{"formula": "α-cristobalite SiO2(101) with 4.9 single silanols per nm²", "case": "band of the bend of OH bonded to Si (mixed with the Si-O stretch of OH bonded to Si; motion of the slab's own bonds; one mode per cell) at the reacting site before the step O-MoCl3(OH)* + H2O → O-MoCl2(OH)2* + HCl (earlier: MoCl5 binds at O-H and loses Cl as HCl, then H2O replaces the grafted group's Cl with OH, releasing HCl), 1.6 nm² cell", "xc": "rev-vdW-DF2", "remark": "such values missed their lab check in r2SCAN+rVV10", "harmonic wavenumber [cm-1]": 970}